{"formula": "Hf5As4", "sg": "I4/m", "case": "(120) surface", "xc": "r²SCAN", "surface energy σ [J/m2]": 0.97}
{"formula": "Co3SbTe2", "sg": "Cmcm", "case": "(110) face", "xc": "r²SCAN", "surface energy σ [J/m2]": 0.78}
{"formula": "Ti3Pt", "sg": "Pm-3n", "case": "(221) surface", "xc": "r²SCAN", "surface energy σ [J/m2]": 2.27}
{"formula": "Sr3La5Al4Hf4O24", "sg": "R3", "case": "(10-11) face", "xc": "r²SCAN", "remark": "may be polar", "surface energy σ [J/m2]": 1.19}
{"formula": "Sc15VReRu8Pt7", "sg": "R3m", "case": "(21-31) face", "xc": "PBEsol", "surface energy σ [J/m2]": 2.11}
{"formula": "BeMoN2", "sg": "R3m", "case": "(11-20) face", "xc": "r²SCAN", "surface energy σ [J/m2]": 2.99}
{"formula": "LiAs3O8", "sg": "P21/c", "case": "(11-1) surface", "xc": "r²SCAN", "surface energy σ [J/m2]": 0.88}
{"formula": "ZnGa5TiN7", "sg": "Cm", "case": "(91-2) face", "xc": "r²SCAN", "surface energy σ [J/m2]": 1.93}